{"compound": "Ba2ZnSe3", "space_group": "Pnma", "method": "r2SCAN", "mass per unit volume [g/cc]": 5.31, "energy above the lowest-energy combination of other phases [meV atom⁻¹]": -5, "atomization energy per atom [eV atom⁻¹]": 4.07}
{"compound": "Ag8Rh7SbS16", "space_group": "Cm", "method": "r2SCANh", "mass per unit volume [g/cc]": 5.81, "energy above the lowest-energy combination of other phases [meV atom⁻¹]": 39}
{"compound": "Co2GaGe2", "space_group": "P-3m1", "method": "revTPSS", "mass per unit volume [g/cc]": 8.32, "total DOS at the Fermi energy [per eV per atom]": 0.30}
{"compound": "gallium antimonide-I", "system": "no spin", "method": "r2SCAN+rVV10", "mass per unit volume [g/cc]": 5.59, "atomization energy per atom [eV atom⁻¹]": 3.12, "experiment": "GaSb (F-43m): density = 5.6137 g/cm³ (single crystal, 298 K), cohesive energy = 587 kJ/mol, or 3.04 eV per atom (heats of formation)"}